Simulation summary

Si4TaTi3 (Pmmm, orthorhombic), [100] axis strained uniaxially by +3% by GGA-PBEsol -> largest Si–ligand distance in the first coordination shell 2.863 Å, mean transverse normal strain -1.041 %
O4SiSn (Cmmm, orthorhombic), [100] axis strained uniaxially by -0.8% by GGA-PBEsol -> largest Si–ligand distance in the first coordination shell 1.871 Å, mean transverse normal strain 0.178 %
SiTi (Cmmm, orthorhombic), -0.8% (010) biaxial strain by GGA-PBEsol -> largest Si–ligand distance in the first coordination shell 2.799 Å, (010) out-of-plane strain 1.114 %
MoSi6W2 (C222, orthorhombic), +1% (001) biaxial strain by GGA-PBE -> largest Si–ligand distance in the first coordination shell 2.726 Å, (001) out-of-plane strain -0.643 %